Simulation summary

crystal, case, functional, remark, "formation energy shift per percent of tensile biaxial (001) strain, q = -1, at E_F = E_V [meV/%]", "dE^f/dε under [100] uniaxial tension, charge state -1, E_F = E_V [meV/%]"
baddeleyite-type HfO₂, "lutetium-tantalum pair (LuHf–TaHf), in its lowest form at each charge", HSE06, the supercell may bias an open shell's anisotropy; not checked against measurements, -86, -62